Computed values

Within DFT (r2SCAN), MgSc(CN2)N [P21/m] is found to have an E_form of -1.16 eV per atom.